Computed values

r²SCAN on r²SCAN+rVV10 geometries gives a C atom (bonded to 2 O and C) of intact adsorbed tBuCOOH on hydroxylated monoclinic HfO2(-111) surface (2.3 terminal OH/nm², 2.3 bridging OH/nm²) (surface coverage 0.76 nm⁻²) (remark: at best metastable, as a reacted form is lower) a Bader charge of C (ground state) of 1.62 e.